{"formula": "H4Ni3O5", "sg": "No. 164", "xc": "HSE06", "calculated bandgap energy [eV]": 4.67}